DFT results

[DFT-PBEsol] tetragonal O3 W1 (P4/nmm), +3% strain applied along the [110] axis (remark: without LO-TO splitting): highest optical phonon frequency at Γ = 983 cm^-1